Simulation summary

1. gamma-TeO$_2$ [P2$_1$2$_1$2$_1$], positive charge carriers (holes): HSE06 + spin-orbit coupling Seebeck coefficient at 900 K and a carrier concentration of 1e+18 cm⁻³ 792 μV/K, Seebeck coefficient at 900 K and a carrier concentration of 1e+19 cm⁻³ 594 μV/K, Seebeck coefficient at 900 K and a carrier concentration of 1e+20 cm⁻³ 396 μV/K, Seebeck coefficient at 900 K and a carrier concentration of 1e+21 cm⁻³ 199 μV/K